Compound & Functional & Remark & Binding energy per unit area [meV Å⁻²] & Interlayer distance d [Å] & Interfacial dipole shift [eV] \\
\hline
YOI on BiOBr & r²SCAN+rVV10 & - & 10.6 & 3.70 & 0.00174 \\
WSe$_2$/Mo$_{0.25}$W$_{0.75}$Se$_2$ bilayer & r²SCAN+rVV10 & - & 17.5 & 3.55 & -0.0222 \\
PtTe$_2$/PtS$_2$ bilayer & r²SCAN+rVV10 & - & 14.8 & 3.54 & -0.197 \\
GaS/BiOBr bilayer & r²SCAN+rVV10 & - & 11.9 & 3.41 & 0.0163 \\
PtSSe/In2Se3-tet bilayer & r²SCAN+rVV10 & - & 13.0 & 3.51 & 0.0394 \\
HfS2 on SnS & r²SCAN+rVV10 & - & 17.0 & 3.27 & 0.299 \\
WTe$_2$/In2Se3-oct bilayer & r²SCAN+rVV10 & unreliable, as it has next to no gap & 16.2 & 3.66 & -0.800 \\
WTe$_2$/WSSe bilayer & r²SCAN+rVV10 & - & 17.5 & 3.76 & -0.00440 \\